Calculated properties

We ran r2SCAN on HSE06 geometries on F on O's site next to In on Hf's site in monoclinic HfO2 (P21/c) (charge -1, spin 1/2, on the O site with 3 Hf at a mean 2.08 Å, about C1 symmetry, nucleus: O with 3 Hf at 2.10 to 2.16 Å and 1 In at 2.33 Å, 2.33 Å from the atom with the most spin) (remark: this charge is never the stable one) and found that its electric quadrupole interaction constant eQV_zz/h of O-17 is -0.55 MHz and its Voronoi atomic spin population ρ is 0.068 electrons.
When Cu at an interstitial site complexed with C replacing O in corundum (aluminum(III) oxide) (charge +1, spin 1, about C1 symmetry, nucleus: O with 4 Al at 1.92 to 2.07 Å and 1 Cu at 2.10 Å, 2.8 Å from the atom with the most spin) is calculated with r2SCAN on HSE06 geometries, the electric quadrupole interaction constant eQV_zz/h of O-17 is 1.72 MHz and the Voronoi atomic spin population ρ is 0.056 electrons.
When Y replacing Zr complexed with Mg replacing Zr in m-zirconium(IV) oxide (charge 0, spin 1/2, about C1 symmetry, nucleus: O with 1 O at 1.32 Å, 1 Mg at 2.30 Å and 1 Zr at 2.32 Å, with the most spin) is calculated with DFT-HSE06 (remark: the sign means little, as η is near 1), the electric quadrupole interaction constant eQV_zz/h of O-17 is 15.3 MHz and the electric field gradient asymmetry parameter is 0.93.